Calculated properties

| crystal | space group | system | functional | remark | result |
|---|---|---|---|---|---|
| Cl-for-Ni substitution at the bilayer-graphene/Pnma NiSi(010) coincidence interface | - | one solute atom in 1.13 nm², cells matched 4:21 at the surfaces, in-plane twist 12.6°, graphene strains 2.4% and 1% | RPBE+D4 | not checked against measurements; an idealized interface, with no sites tried inside the graphene; its dispersion energy is unsure; its electronic state is unsure; the solute relaxes over 1 Å off that site | solute binding energy at the most stable site relative to a substitutional site in bulk NiSi, negative if bound -5.88 eV |
| wurtzite ZnO | P63mc | Cu on Zn's site, charge +1, 2 unpaired electrons, no free-carrier scattering, 1e20 defects/cm³ | PBEsol (partly with r2SCAN force constants) + T-matrix and Boltzmann transport | the same calculation in r2SCAN missed its lab check on dopants that give free carriers; the defect's scattering is probably a little low; leaves out scattering by the defect's spin or reorientation; the change in the bonds probably reaches beyond the atoms calculated; from a small supercell, whose images affect the defect strongly; the longest shear waves are probably too slow; sensitive to a small gap between the defect's levels | average phonon-defect scattering rate at 0.5 THz due to force-constant changes only 0.053 ns⁻¹; average phonon-defect scattering rate at 1 THz due to force-constant changes only 0.83 ns⁻¹ |
| isolated gold adatom on the (0001) surface of titanium subjected to 3% tensile biaxial strain | - | - | DFT (PBEsol) | the same calculation in r2SCAN+rVV10 missed its lab check on metal adatoms | energy of adsorption from the free atom (negative for stable adsorption) -4.682 eV |
| CHC adsorbed on Al/Cu-terminated θ-CuAl2(101) | - | - | rev-vdW-DF2 | - | d_min(C–Al), adsorbate C to surface Al 2.01 Å; d_min(C–Cu), adsorbate C to surface Cu 2.33 Å; internal C-C bond length of the adsorbate 1.42 Å; adsorbate C–H bond length 1.10 Å |
| TaN(001)/m-HfO₂(001)/TaN(001) stack | - | N atom (bonded to 1 Al at 1.86 Å and 3 Ta at 2.11 to 2.34 Å; bonded to the added Al; in the electrode's outer plane) at Al on Ta's site (0.3 Å outside the electrode's outer plane) in a stack | r2SCAN ΔSCF | atoms' shifts narrowly missed their lab check; one small model of the interface; the stack has a lower, rebuilt form; includes a wider rearrangement of the stack | Fermi-level-referenced N 1s binding energy (calibrated with one measured line) 396.64 eV; N 1s XPS peak shift on the binding-energy scale, measured from the mean position inside the defect-free electrode -1.07 eV |
| zinc-blende BP | - | carbon interstitial defect, neutral defects at 1e20 cm⁻³ | r2SCAN + T-matrix and Boltzmann transport | this method missed its lab check | reduction in lattice thermal conductivity at 300 K 71 %; extra thermal resistivity at T = 300 K 5.2 m K/kW |
| rutile GeO₂ | - | vacant germanium site, total magnetic moment 2 μB for q = -2 and 1 μB for q = -3 | r2SCAN meta-GGA | such values missed their lab check | ΔE_rel at q = -2, initial geometry q = -3 0.55 eV; Huang–Rhys S of the final charge state -2 after a vertical transition at the geometry of charge state -3 10; accepting-mode phonon energy ħΩ for charge state -2, along the -2/-3 configuration coordinate 32 meV; ΔE_rel at q = -3, initial geometry q = -2 0.69 eV; Huang–Rhys S of the final charge state -3 after a vertical transition at the geometry of charge state -2 14; accepting-mode phonon energy ħΩ for charge state -3, along the -2/-3 configuration coordinate 34 meV |
| gaseous Si(CH2SiMe3)F3 | - | name: trifluoro(trimethylsilylmethyl)silane | CCSD(T)//ωB97X-D3(BJ) | not checked against measurements; the ion is at best metastable | vertical electron detachment energy of the anion 1.80 eV |